Task: estimate the DFT (r2SCAN) result for B₂Ni₂Sc (I4/mmm).
Answer: shear modulus 120 GPa, E-modulus 304 GPa, negative ratio of transverse to axial strain 0.27, density 6.05 g cm⁻³, hydrostatic bulk modulus 216 GPa and elastic anisotropy index Aᵁ 0.94

Task: estimate the r2SCAN+rVV10 result for 1T-VS2 (P-3m1).
Answer: interband imaginary permittivity ε″ at 3 eV 5.5 and interband imaginary permittivity ε″ at 5 eV 9.9

In experiments on O3SrTi (Pm-3m), the density is 5.1 g/cm³ (synthetic, specific gravity).
Task: estimate the DFT (r2SCAN) result for O₃SrTi (P4mm).
Answer: density 5.10 g cm⁻³

Q: What does DFT (r2SCAN) give for Al₅CuPt₆ (Immm)?
A: The R(450 nm) is 49 %, the R(550 nm) is 42 %, the R(633 nm) is 49 % and the R(650 nm) is 51 %.